{"compound": "Fm-3m LaN(100) on Pnna GeAsSe(001)", "method": "r2SCAN+rVV10 with HSE06 band edges", "VBO (film relative to the substrate) [eV]": 1.51, "CBO (film relative to the substrate) [eV]": -0.129}
{"compound": "Y3Ge4(001) (Cmcm) deposited on CaTiO3(001) (Pnma)", "method": "r2SCAN+rVV10", "shortest film–substrate distance [angstrom]": 2.11, "interface dipole barrier [eV]": -0.729}
{"compound": "F-43m NbFeSb(110) on Ima2 Sr2In2O5(100), fit 2", "method": "r2SCAN+rVV10 with HSE06 band edges", "VBO (film relative to the substrate) [eV]": 0.469, "CBO (film relative to the substrate) [eV]": -0.573}
{"compound": "monolayer MoSSe (S side down) supported on Au(110)", "method": "r2SCAN+rVV10 with HSE06 band edges", "remark": "this method failed a lab check: a barrier's change between two contacts, against spectra", "φ_Bn [eV]": 0.358, "φ_Bp [eV]": 1.59}
{"compound": "P63/mmc ScAl3C3(10-12) on R-3m Al4C3(0001), fit 2", "method": "r2SCAN+rVV10 with HSE06 band edges", "VBO (film relative to the substrate) [eV]": 0.758, "CBO (film relative to the substrate) [eV]": -0.656}
{"compound": "ZrGe2(010) (Cmcm) deposited on Ru(10-10) (P63/mmc)", "method": "r2SCAN+rVV10", "shortest film–substrate distance [angstrom]": 2.55}
{"compound": "BaO2(001) (I4/mmm) deposited on PbBrF(001) (P4/nmm)", "method": "r2SCAN+rVV10", "ideal work of separation (W_sep) [J m-2]": 0.282, "shortest film–substrate distance [angstrom]": 3.04, "interface dipole barrier [eV]": -0.127}
{"compound": "NbBO4(100) (I41/amd) deposited on Ge(110) (Fd-3m)", "method": "r2SCAN+rVV10", "ideal work of separation (W_sep) [J m-2]": 1.30, "shortest film–substrate distance [angstrom]": 1.88, "interface dipole barrier [eV]": 0.330}
{"compound": "Mn4CoNi3Ge4", "space_group": "Pm, monoclinic", "method": "r²SCAN", "K_0 [GPa]": 117}
{"compound": "Ag(111) (Fm-3m) deposited on Sr2B2O5(001) (P21/c)", "method": "r2SCAN+rVV10", "shortest film–substrate distance [angstrom]": 2.42, "interface dipole barrier [eV]": 1.69}
{"compound": "Pnma Ru2Si(010) on Fm-3m Au(111)", "method": "r2SCAN+rVV10", "ideal work of separation (W_sep) [J m-2]": 2.82, "shortest film–substrate distance [angstrom]": 2.52, "Φ(film) − Φ(substrate) [eV]": -0.355}
{"compound": "TiS3(10-1) (P21/m)/CuAlS2(101) (I-42d) heterointerface", "method": "r2SCAN+rVV10 with HSE06 band edges", "VBO (film relative to the substrate) [eV]": 0.288, "CBO (film relative to the substrate) [eV]": -1.76}
{"compound": "Gd2BiO2(101) (I4/mmm) deposited on InSe(0001) (P63/mmc)", "method": "r2SCAN+rVV10", "shortest film–substrate distance [angstrom]": 3.10, "interface dipole barrier [eV]": -1.74}
{"compound": "HfN(100) (Fm-3m) deposited on NbN(100) (Fm-3m)", "method": "r2SCAN+rVV10", "ideal work of separation (W_sep) [J m-2]": 3.65, "shortest film–substrate distance [angstrom]": 2.13, "Φ(film) − Φ(substrate) [eV]": -1.08}
{"compound": "HfS2(0001) (P-3m1) deposited on CaCrO4(100) (I41/amd)", "method": "r2SCAN+rVV10", "ideal work of separation (W_sep) [J m-2]": 0.286, "shortest film–substrate distance [angstrom]": 2.95, "interface dipole barrier [eV]": -0.197}
{"compound": "Er(10-10) (P63/mmc)/Al5C3N(0001) (P63/mmc)", "method": "r2SCAN+rVV10 with HSE06 band edges", "remark": "this method failed a lab check: a barrier's change between two metals on one substrate; 4f levels left out", "φ_Bn [eV]": 0.404, "φ_Bp [eV]": 1.90}
{"compound": "Ag2SiS3(001) (P21/c)/SiC2N4(110) (Pn-3m) heterointerface, coincidence cell 2", "method": "r2SCAN+rVV10 with HSE06 band edges", "VBO (film relative to the substrate) [eV]": 2.40, "CBO (film relative to the substrate) [eV]": -0.651}
{"compound": "GaAs0.0625P0.9375/GaAs0.4375P0.5625 on GaAs0.375P0.625(001)", "method": "HSE06 with spin–orbit coupling", "CBO (second layer relative to the first layer) [eV]": 0.192, "VBO (first layer relative to the second layer) [eV]": -0.176, "calculated band gap of the first layer [eV]": 2.00, "calculated band gap of the second layer [eV]": 2.02}
{"compound": "Nb3B4(011) (Immm) deposited on FeSe2(010) (Pnnm)", "method": "r2SCAN+rVV10", "remark": "this method failed a lab check: work of separation", "ideal work of separation (W_sep) [J m-2]": 3.10}
{"compound": "NiBr2(0001) (R-3m)/MoSe2(0001) (P63/mmc) heterointerface", "method": "r2SCAN+rVV10 with HSE06 band edges", "VBO (film relative to the substrate) [eV]": -1.83, "CBO (film relative to the substrate) [eV]": 0.0474}
{"compound": "PtO2(010) (Pnnm) deposited on SnO2(110) (P42/mnm), coincidence cell 2", "method": "r2SCAN+rVV10", "ideal work of separation (W_sep) [J m-2]": 2.03, "shortest film–substrate distance [angstrom]": 1.99, "interface dipole barrier [eV]": 0.282}
{"compound": "Pb(100) (Fm-3m)/Ca2Ge(001) (Pnma)", "method": "r2SCAN+rVV10 with HSE06 band edges", "remark": "this method failed a lab check: a barrier's change between two metals on one substrate", "φ_Bn [eV]": 0.681, "φ_Bp [eV]": 0.0138}
{"compound": "Fe(110) (Im-3m) deposited on MgO(100) (Fm-3m), coincidence cell 2", "method": "r2SCAN+rVV10", "remark": "this method failed a lab check: work of separation", "ideal work of separation (W_sep) [J m-2]": 0.929}
{"compound": "interface of GaAs with Al0.5Ga0.5As0.3125P0.6875, (001) orientation, at the in-plane lattice constant of GaAs", "method": "HSE06 with spin–orbit coupling", "CBO (second layer relative to the first layer) [eV]": 0.0367, "VBO (first layer relative to the second layer) [eV]": 0.484, "calculated band gap of the first layer [eV]": 1.30, "calculated band gap of the second layer [eV]": 1.83}